DFT results

InAlAsSb(11-20) surface in P3m1, 6.5 Å thick layer
functional: r2SCAN
electron affinity: 4.38 eV

MgHg2Se3(100) surface in Imm2, 8.6 Å thick layer
functional: r2SCAN
electron affinity: 4.45 eV

Cd3Se2Te in Fdd2, neutral point defect V_Cd (site 2 of 3), 24-atom simulation cell
functional: optB88-vdW
theoretical widest gap near the Fermi level: 0.494 eV
theoretical gap between filled and empty levels: 0.494 eV

RbCaBrI2(010) surface in P21/m, 4.6 Å thick layer
functional: PBEsol
ionization potential: 6.28 eV

ZrMoSe4, point defect As_Se (next to 2 Mo and 1 Zr) in a sheet, site fraction 1/24
functional: r2SCAN
lattice constant a: 3.545 Å
lattice constant b: 12.26 Å
height between the outermost atoms: 3.410 Å
change in area per atom: 1.672 %

Au12AgIn3 in Amm2, neutral point defect In_Au (site 2 of 6), relative to the pure elements, supercell of 32 atoms
functional: HSE06
remark: doubtful: it includes the strain energy of another functional's geometry
formation energy: -0.12 eV

211 MAX phase Nb2AlC, point defect Ge_Nb, site fraction 1/16
functional: mBEEF
density of states within about 0.4 eV of the Fermi level: 0.376 states/eV per atom

Tl5BiSe4 in C2/m
functional: PBEsol
lattice constant a: 18.48 Å
lattice constant b: 4.302 Å
lattice constant c: 8.333 Å
density: 8.538 g/cm³
mean distance to the nearest neighbour: 2.964 Å
β of the conventional cell: 114.7 °

Zr3GaN(110) surface in Cmcm, 9.7 Å thick layer
functional: r2SCAN+D3(BJ)-ATM
work function: 3.29 eV

SrBi2O4 in C2/m, point defect Ru_Bi (site 2 of 2), site fraction 1/8
functional: rVV10
net spin moment of the cell: 1 μB
largest spin moment on one atom: 0.562 μB

Al5P2As2Sb in R3m, point defect Si_P (site 1 of 2), site fraction 1/8
functional: HSE06
theoretical gap between filled and empty levels: 0.000 eV

Ru3Ge in P63/mmc
functional: LAK
formation energy: 0.11 eV per atom

ScRu3Sn2 in P-3m1, neutral Ru vacancy (next to 6 Ru, 1 Sc and 7 Sn), 36-atom cell, from the pure elements
functional: r2SCAN-L
remark: doubtful: it includes the strain energy of another functional's geometry
formation energy: 0.75 eV

CaNiRuGe2(100) surface in I-4m2, 4.0 Å thick layer
functional: PBEsol
work function: 4.31 eV

CrAu12In3 in P4/mmm, neutral point defect V_In (site 1 of 2), 32-atom simulation cell
functional: r2SCAN
mean outward shift of the defect site's first shell of neighbours: -0.063 Å
largest shift of a host atom: 0.099 Å

Mg6Pd2Cu in P-3m1
functional: PBEsol
formation energy: -0.33 eV per atom